HfTiAuN in Cmcm, (001) surface, 4.3 Å film / r²SCAN / work function: 3.82 eV
MoNb2Ti in F-43m, (110) face, 9.1 Å thin film / mBEEF / density of states within about 0.2 eV of the Fermi energy: 1.308 states/eV per atom